{"formula": "SnAgSc", "sg": "No. 187", "xc": "SCAN", "D(E) averaged from about 0.2 eV below to about 0.2 eV above EF [states/eV per atom]": 0.480, "average vF [10⁵ m/s]": 5.104}
{"formula": "Pd3PtMg2", "sg": "No. 65", "case": "(1 0 0) surface, 4.0 Å film", "xc": "v2-sregTM", "calculated energy band gap [eV]": 0.0}
{"formula": "HfCoNiSi3", "sg": "R3m", "case": "Pt substituting for Ni, 1 in 4", "xc": "r²SCAN", "remark": "doubtful: the average over energy may be far from the value at the Fermi level itself, and can even change the other way", "D(E) averaged from about 0.4 eV below to about 0.4 eV above EF [states/eV per atom]": 0.310}
{"formula": "CuBiS2", "sg": "R-3m", "case": "(11-20) surface, 4.2 Å film", "experiment": "bulk CuBiS2 (Pnma): band gap 1.65 eV (approximate value)", "xc": "HSE06", "calculated direct band gap [eV]": 2.941}
{"formula": "CuPS", "sg": "No. 62", "xc": "MS1", "D(E) averaged from about 0.4 eV below to about 0.4 eV above EF [states/eV per atom]": 0.054}
{"formula": "AlSb", "sg": "No. 216", "case": "niobium-on-aluminum substitution, 1 in 16", "xc": "r²SCAN", "energy of substitution [eV]": 2.1}
{"formula": "ordered AlP0.4Sb0.6", "sg": "No. 160", "case": "neutral antimony-site vacancy (site 1 of 3), 70-atom cell", "xc": "DD-PBE0", "remark": "doubtful: the step to a band edge, which was taken from another method's bands, may not hold here", "calculated maximum gap around the Fermi energy [eV]": 0.398}
{"formula": "Mo6Ti2CN3", "sg": "No. 5", "case": "neutral interstitial oxygen, 36-atom cell", "xc": "r²SCAN", "maximum host-atom displacement [Å]": 0.126}
{"formula": "PdLaSiGe", "sg": "No. 38", "xc": "optB88-vdW", "D(E) averaged from about 0.4 eV below to about 0.4 eV above EF [states/eV per atom]": 0.432}
{"formula": "PdSr2", "sg": "No. 140", "case": "(1 0 0) surface, 3.7 Å film", "xc": "r2SCAN+D3(BJ)-ATM", "E_vac − EF [eV]": 2.4}
{"formula": "PtSn2S5Se", "sg": "No. 8", "xc": "MS-B86bl", "hole effective mass (harmonic mean over directions) [m₀]": 0.746}
{"formula": "AuPd3Fe", "sg": "No. 15", "case": "neutral palladium-site vacancy (next to 3 Au, 2 Fe and 7 Pd), 30-atom cell, from the pure elements", "xc": "r2SCAN+rVV10", "remark": "doubtful: it includes the strain energy of another functional's geometry", "defect formation enthalpy ΔHf [eV]": 1.6}
{"formula": "alpha-Bi2Rh", "case": "(0 1 0) surface, 3.4 Å film", "xc": "r²SCAN", "D(E) averaged from about 0.2 eV below to about 0.2 eV above EF [states/eV per atom]": 0.847}
{"formula": "PtPdAgAl", "sg": "P4mm", "case": "neutral Pt-on-Al antisite, 32-atom cell", "xc": "r²SCAN", "maximum host-atom displacement [Å]": 0.136}
{"formula": "RhMoTaTi", "sg": "No. 216", "case": "(1 1 0) surface, 8.8 Å film", "xc": "MGGAC", "calculated energy band gap [eV]": 0.0}
{"formula": "ordered CaHf0.5Zr1.5Ir2", "sg": "No. 21", "xc": "HSE06", "calculated energy band gap [eV]": 0.0}